- sinoite (disilicon dinitride oxide), point defect Co_{i}: r2SCAN (remark: a lower state may be missing) no. of unpaired electrons for defect charge +2 3, no. of unpaired electrons for defect charge +1 2, no. of unpaired electrons for defect charge 0 1, no. of unpaired electrons for defect charge -2 1, no. of unpaired electrons for defect charge -3 0.0, local magnetic moment on the Co atom in charge state +2, within its PAW sphere 2.65 Bohr magnetons
- vacancy-compensated Sm-doped Hf0.5Zr0.5O2 (monoclinic, P21/c) with 6.25% Sm on cation sites and 1.56% vacancies on O sites, relaxed lattice parameters and positions (zero stress), one Hf15Zr15Sm2O63 SQS, no configurational averaging: LDA mean static relative permittivity at constant strain 18.3, smallest principal static relative permittivity, strain-clamped 15.4, intermediate principal static dielectric constant (strain-clamped) 18.8, maximum principal static dielectric constant, strain-clamped 20.6
- the gas-phase dissociative electron attachment e⁻ + WCl3Br → WCl3 + Br⁻: B2GP-PLYP-D3(BJ)//ωB97X-D3(BJ) (remark: not checked against measurements) thermochemical threshold at 0 K 0.13 eV
- ferroelectric lithium tantalate, point defect Sn_{Li}, each chemical potential set to the energy per atom of the pure element: r²SCAN with HSE06 band edges (remark: not checked against measurements) defect formation enthalpy with the Fermi energy at midgap 1.09 eV, equilibrium charge state for a mid-gap Fermi level 3 e
- Mg-Ti co-doped wurtzite AlN with 8.33% Mg and 8.33% Ti on the cation sites, (0001) film, +1% biaxial strain, one Al40Mg4Ti4N48 SQS: r²SCAN+rVV10 (remark: this method missed its lab check) high-frequency relative permittivity ε∞ perpendicular to c 4.61, high-frequency relative permittivity ε∞ along c 4.92
- carbon-doped oxide (SiCOH) with two CH3 for every three Si (amorphous Si27C18O45H54 model), reaction Si-CH3 + H2S → Si-SH + CH4 of one molecule with one Si-CH3 bond, attack on Si bonded to 3 O and 1 C, cleaving one typical 1.83 Å bond to C that carries 3 H and 1 Si, at 109°, 110° and 113° to that bond: transition-state theory on r²SCAN+rVV10 (remark: not checked against measurements; the glass is a bond-switching model; other bonds change too; no tunnelling or back reaction) log10 of the frequency factor in s⁻¹ at 900 °C, zero-point term included 11.4
- isolated Ru adatom on Ta(110) whose top layer contains Zr at a fraction of 1/4: transition-state theory on r²SCAN+rVV10 (remark: not checked against measurements; the slab's magnetism may be an artefact; the added element's arrangement is assumed) jump rate per path along the easiest diffusion direction at 25 °C 9.1e-12 s⁻¹, jump rate per path along the easiest diffusion direction at 100 °C 4.7e-07 s⁻¹, jump rate per path along the easiest diffusion direction at 250 °C 0.11 s⁻¹, jump rate per path along the easiest diffusion direction at 400 °C 110 s⁻¹
- an O vacancy in amorphous In-Ga-Zn oxide (In:Ga:Zn = 2:1:1), 171-atom sample no. 2, Fermi level at the conduction band minimum, against ½O2: HISS (remark: a learned potential made the glass; not checked against measurements) minimum formation energy among the sites for charge 0 2.88 eV
- Si(110) with a full layer of H, one on each top Si atom, etch step (*Si)(*SiH)SiF2 + F(g) → (*SiH)SiF3 + *Si• (F• breaking the Si-Si back bond; once the site has reacted with 1 HF), cell area 1.25 nm²: HSE06-D3(BJ)//r²SCAN+rVV10 with a CCSD(T) cluster correction (remark: not checked against measurements) ΔE_rxn (separated reactants → product) -4.56 eV
- a-SiO2 with a surface OH coverage of 4.1 per nm², H2O adsorbed on a full inhibitor layer of methanesulfonic acid (bound by MeSO3H + OH* → CH3SO3* + H2O; 3.4 per nm²), supercell area of 1.45 nm²: transition-state theory on rev-vdW-DF2//r²SCAN+rVV10 (remark: r2SCAN+rVV10 missed its lab check on layers' densities and losses; one patch of a glass that a learned potential made; the slab has a lower form) Arrhenius activation energy of molecular desorption at 250 °C 0.43 eV, log10 of the molecular desorption rate constant in s⁻¹ at 150 °C 10.2, log10 of the molecular desorption rate constant in s⁻¹ at 250 °C 11.2, log10 of the molecular desorption rate constant in s⁻¹ at 350 °C 11.8, log10 of the molecular desorption rate constant in s⁻¹ at 450 °C 12.3
- amorphous Si3N4 with 4.3 NH2 and 4.3 NH per nm², SiH3(NSi2H6) adsorbed, 1.16 nm² cell: transition-state theory on HSE06-D3(BJ)//r²SCAN+rVV10 (remark: not checked against measurements; one patch of a glass that a learned potential made; the slab has a lower form) Arrhenius activation energy of molecular desorption at 250 °C 0.80 eV, log10 of the molecular desorption rate constant in s⁻¹ at 150 °C 7.9, log10 of the molecular desorption rate constant in s⁻¹ at 250 °C 9.8, log10 of the molecular desorption rate constant in s⁻¹ at 350 °C 11.0, log10 of the molecular desorption rate constant in s⁻¹ at 450 °C 11.9
- ceria (cerium dioxide), Ge substitutional on Ce: HSE06 (remark: this charge state isn't settled) nearest-neighbor Ge-O distance (charge state +4) 1.85 Å, off-center displacement of Ge (charge state +4) 0.77 Å, nearest-neighbor Ge-O distance (charge state +3) 1.78 Å, off-center displacement of Ge (charge state +3) 0.80 Å, nearest-neighbor Ge-O distance (charge state +2) 1.79 Å, off-center displacement of Ge (charge state +2) 0.63 Å
- NiSi [Pnma], MnP-type structure, axes b < a < c, in biaxial tension in (001), equal strains in the plane, free along its normal: PBEsol (remark: not checked against measurements; the structure may change to another form before the highest stress; not well converged with the k-mesh, so an early peak may not be real) ideal biaxial tensile strength σid (first peak in true stress) 15.6 GPa, biaxial engineering strain at peak stress 14.5 %
- baddeleyite-type hafnium oxide, H_{i}–C_{O}, charge-state-specific ground-state geometry: r2SCAN (remark: not checked against measurements) relaxation volume in charge state -1 with the Fermi level at the valence band maximum 7.3 Å³, Ω_rel for q = -1 with EF at the conduction-band minimum 6.4 Å³, rate of change of the formation energy with equibiaxial tensile strain in (001), charge -1, Fermi level at the top of the valence band -93 meV/%, dE^f/dε under [100] uniaxial tension, charge state -1, EF = EV -58 meV/%
- 2D MoS2 (one monolayer thick) after uptake of 11.5 Cl atoms per nm², reaction 1/2 Cl2(g) → Cl(surface), cell area 1.40 nm²: RPBE//r²SCAN+rVV10 (remark: not checked against measurements; a rebuilt layer, which a real surface needn't reach) integral reaction energy at this coverage, averaged from zero coverage 0.32 eV, coverage-averaged reaction energy, 8.6 nm⁻² → this coverage 0.18 eV
- CHCHCCCHCH* → CHCHCCCH* + CH* on Si-terminated IrSi(011) (b < a < c): harmonic transition-state theory on optB88-vdW//rev-vdW-DF2 (remark: the same calculation in rev-vdW-DF2 missed its lab check on barriers) log10 k_fwd (s⁻¹) at 200 °C -7.8, log10 k_fwd (s⁻¹) at 300 °C -4.1, log10 k_fwd (s⁻¹) at 400 °C -1.6, common logarithm of the rate constant of the back reaction in s⁻¹ per site, at 300 °C and unit coverages 6.3
- MoOCl* → MoO* + Cl* on Mo(110): optB88-vdW//rev-vdW-DF2 (remark: the same calculation in rev-vdW-DF2 missed its lab check) transition-state energy relative to the adsorbed reactant 0.39 eV
- Sc-substituted wurtzite GaN (16.7% cation-site substitution), relaxed lattice parameters and positions (zero stress), one Ga40Sc8N48 SQS, no configurational averaging: PBEsol (remark: not checked against measurements) k_t² 4.0 %
- H3O⁺-mediated Si–N bond hydrolysis in Si(NH2)3–N(CH3)SiH3 (SiCN cluster model) in aqueous solution, 3 additional explicit H₂O, etchant at 1 mol L⁻¹, associative reaction path: ωB97M-V/SMD//B3LYP-D4 (remark: this method missed its lab check; the change with temperature is unreliable; probably overstates the barrier, as another protonated group would leave first; ωB97M-V's Si-N barriers are far below those from measured etch rates) maximum Gibbs energy rise from the reactants or any minimum to a later transition state at 80 °C 71.3 kJ mol⁻¹, log10 of the reaction rate per bond in 1/s from the Eyring equation at 80 °C with 1 M etchant 2.3, maximum Gibbs energy rise from the reactants or any minimum to a later transition state at 160 °C 73.8 kJ mol⁻¹, log10 of the reaction rate per bond in 1/s from the Eyring equation at 160 °C with 1 M etchant 4.1
- Cl-covered Si0.75Ge0.25(001)-2×1, strained to the lattice of Si (−1.0%), reaction H(g) + Cl* → HCl(g) (abstraction by a radical) at a surface Si atom, 2.36 nm² cell: HSE06-D3(BJ)//r²SCAN+rVV10 with a ωB97M-V cluster correction (remark: r2SCAN+rVV10 missed its lab check on barriers; one random arrangement of the alloy) Ea from the adsorbed state 0.52 eV, apparent barrier referenced to separated reactants 0.53 eV, reverse barrier from the adsorbed products 1.09 eV, energetic span of the reaction path, desorption included (largest rise from any state to a later one) 0.53 eV
- Cu2O(100) with a bridging OH density of 5.6 nm⁻², as a model of the native oxide on Cu, reaction Ru(chd)(CO)3 → C9H7O3Ru* + H* (by C-H scission; Ru(chd)(CO)3 = tricarbonyl(1,3-cyclohexadiene)ruthenium), 1.43 nm² supercell, gas pressure 10 Pa: transition-state theory on optB88-vdW//r²SCAN+rVV10 (remark: r2SCAN+rVV10 missed its lab check on sticking probabilities; a by-product's leaving isn't counted; a lower path may exist; the product can fall back, so it assumes a further step that takes 1 s; with estimated vibrations) log10 of the net turnover frequency in s⁻¹ at 150 °C, neglecting competing reactions -15.9, log10 of the net turnover frequency in s⁻¹ at 250 °C, neglecting competing reactions -13.3, log10 of the net turnover frequency in s⁻¹ at 350 °C, neglecting competing reactions -13.1, log10 of the net turnover frequency in s⁻¹ at 450 °C, neglecting competing reactions -13.3
- clean GaP(001)-2×4 with mixed dimers, reaction SiH4(g) → SiH3* + H* (dissociative adsorption; SiH3 goes to the P atom and H to the Ga atom) at the two atoms of one dimer (bare Ga and bare P), 2.36 nm² cell: r²SCAN+rVV10 TS distance between the Si and P atoms that become bonded 2.52 Å, TS distance between the H and Ga atoms that become bonded 1.70 Å, R(Si-H) in the transition-state geometry, bond broken 1.73 Å, lower bound on the TS imaginary frequency 310 cm^-1
- transformation of H3PO4 plus InCl2(NH2)(H2O) into NH3 plus P(O)(OH)2(OInCl2(H2O)) under aqueous conditions, 1 M in pure H2O, no dissociation, no explicit solvent waters: ωB97M-V/C-PCM//B3LYP-D4 (remark: checked against only a few measurements) Gibbs free energy change for the reaction at 25 °C 6.8 kJ mol⁻¹
- W_Ga with added H near the a-SiO2/a-InGaZnO4 interface, 6.1 Å into the a-InGaZnO4 from interface 1: r2SCAN (remark: one site in one model; the passivant doesn't stay bonded at the defect; this method missed its lab check) O-H bond distance, charge state +4 1.007 Å, ωe of the O-H stretch, charge state +4 2939 cm^-1, anharmonic ν̃(O–H) stretch, charge state +4 2503 cm^-1, harmonic O–deuterium stretch wavenumber, q = +4 2139 cm^-1, anharmonic O-D stretch wavenumber at charge state +4 1917 cm^-1